Crystal & Symmetry & System & Functional & Remark & Result \\
\hline
C4 Nb1 Ta2 Ti1 & P4/mmm, No. 123 & - & r2SCAN & doubtful & density of states N(E) averaged over approximately EF ± 0.2 eV 0.331 states/eV per atom \\
Cu2 S3 Sn1 & Imm2, No. 44 & pressure: 12 GPa & LDA+SOC & - & density of states N(E) averaged over approximately EF ± 0.2 eV 0.032 states/eV per atom \\
BaIrRhO6 & P312 & +1% uniaxial strain along [0001] & LAK & - & density of states N(E) averaged over approximately EF ± 0.2 eV 0.375 states/eV per atom \\
Sn1 Ti1 W2 & Ama2, No. 40 & - & LDA & - & density of states N(E) averaged over approximately EF ± 0.2 eV 0.461 states/eV per atom \\
PdCuZn2 & P4/mmm & - & HSE03 & - & density of states N(E) averaged over approximately EF ± 0.2 eV 0.279 states/eV per atom; average band velocity magnitude at EF 9.728 10⁵ m/s \\
Ir7 Ni1 & Fm3̄m, No. 225 & - & SCAN & - & density of states N(E) averaged over approximately EF ± 0.2 eV 0.804 states/eV per atom; spin polarization near the Fermi level -11.18 %; highest spin magnetic moment among all atomic sites 1.196 μ_B \\
In1 Pt2 Sn1 & P4/mmm, No. 123 & using the Rh₂InSn cell parameters & PBEsol & - & density of states N(E) averaged over approximately EF ± 0.2 eV 0.317 states/eV per atom; average band velocity magnitude at EF 8.866 10⁵ m/s; orientationally averaged unscreened plasma frequency 7.006 eV; free-carrier plasma energy in the ab plane 6.649 eV; c-axis unscreened plasma energy 7.671 eV; orientation-averaged ρλ product 10.12 10⁻¹⁶ Ω m² \\
In1 Ru1 Zr2 & P4/mmm, No. 123 & using the Zr₂FeIn cell parameters & PBEsol+SOC & - & density of states N(E) averaged over approximately EF ± 0.2 eV 0.792 states/eV per atom \\